{"formula": "Pd8ON15", "sg": "R-3", "case": "near pair", "xc": "HSE06 hybrid DFT", "remark": "doubtful: it includes the strain energy of another functional's geometry", "energy change ΔE on forming the pair from isolated defects [eV]": -0.551}
{"formula": "Hf9BiSi5", "sg": "C2/m", "case": "distant dopant pair", "xc": "PET-OMat-S (machine-learned potential)", "energy change ΔE on forming the pair from isolated defects [eV]": -0.162}
{"formula": "HfIn7Bi8", "sg": "C2", "case": "near pair", "xc": "HSE12", "remark": "doubtful: it includes the strain energy of another functional's geometry", "energy change ΔE on forming the pair from isolated defects [eV]": 0.455}
{"formula": "ZnIn5As5Sb", "sg": "C2", "case": "near pair", "xc": "DFT (PBEsol)", "remark": "doubtful: the reference from which the result counts may be unsound", "energy change ΔE on forming the pair from isolated defects [eV]": -0.026}